{"formula": "Sc/Mo co-substituted Pca2₁ HfO₂ (Sc on 6.25% of cation sites, Mo on 3.12% of cation sites)", "case": "fully relaxed (zero stress), one Hf₂₉Sc₂MoO₆₄ SQS realization, single ferroelectric domain, Voigt axes 1 ∥ long lattice vector and 3 ∥ P counted from fluorite", "xc": "DFT (LDA)", "remark": "not checked against measurements", "piezoelectric coefficient e33 [C/m2]": -1.53, "piezoelectric coefficient e31 [C/m2]": -1.55, "piezoelectric coefficient e32 [C/m2]": -1.48, "piezoelectric coefficient e15 [C/m2]": -0.21, "piezoelectric coefficient e24 [C/m2]": 0.73}
{"formula": "Y/H co-substituted polar orthorhombic ZrO₂, Y at 6.25% of the cation sublattice and H at 3.12% of the anion sublattice", "case": "fully relaxed (zero stress), one Zr₃₀Y₂O₆₂H₂ SQS realization, single ferroelectric domain, Voigt axes 1 ∥ long lattice vector and 3 ∥ P counted from fluorite", "xc": "DFT (r2SCAN)", "remark": "not checked against measurements", "piezoelectric coefficient e33 [C/m2]": -1.36, "piezoelectric coefficient e31 [C/m2]": -1.69, "piezoelectric coefficient e32 [C/m2]": -1.78, "piezoelectric coefficient e15 [C/m2]": -0.25, "piezoelectric coefficient e24 [C/m2]": 0.68}
{"formula": "Sc/P co-substituted Pca2₁ Hf₀.₅Zr₀.₅O₂ (Sc on 6.25% of cation sites, P on 6.25% of cation sites)", "case": "fully relaxed (zero stress), one Hf₁₄Zr₁₄Sc₂P₂O₆₄ SQS realization, single ferroelectric domain, Voigt axes 1 ∥ long lattice vector and 3 ∥ P counted from fluorite", "xc": "DFT (LDA)", "remark": "not checked against measurements; linear only in small strains; functionals disagree widely", "piezoelectric coefficient e33 [C/m2]": -0.70}
{"formula": "La/H co-substituted polar orthorhombic ZrO₂, La at 3.12% of the cation sublattice and H at 1.56% of the anion sublattice", "case": "fully relaxed (zero stress), one Zr₃₁LaO₆₃H SQS realization, single ferroelectric domain, Voigt axes 1 ∥ long lattice vector and 3 ∥ P counted from fluorite", "xc": "hybrid DFT (HSE06)", "remark": "not checked against measurements", "piezoelectric coefficient e33 [C/m2]": -1.40, "piezoelectric coefficient e31 [C/m2]": -2.03, "piezoelectric coefficient e32 [C/m2]": -1.75, "piezoelectric coefficient e15 [C/m2]": -0.34, "piezoelectric coefficient e24 [C/m2]": 0.60}
{"formula": "polar orthorhombic (Pca21) ZrO2 with Sr on 6.25% of the cation sites and W on 6.25% of the cation sites", "case": "stress-free, one quasi-random Zr28Sr2W2O64 cell, single domain, axis 1 the long one and 3 along the polarization as counted from fluorite", "xc": "hybrid DFT (HSE06)", "remark": "not checked against measurements", "piezoelectric coefficient e33 [C/m2]": -1.87, "piezoelectric coefficient e31 [C/m2]": -3.01, "piezoelectric coefficient e32 [C/m2]": -2.19, "piezoelectric coefficient e15 [C/m2]": -0.45, "piezoelectric coefficient e24 [C/m2]": 0.64}